formula; space group; theory; remark; mixing enthalpy with respect to F-43m MgHfCuZn and F-43m MgHfAgZn [meV per atom]
Mg2Hf2CuAgZn2; P-4m2; r²SCAN-L; doubtful: it includes the strain energy of another functional's geometry; 0.025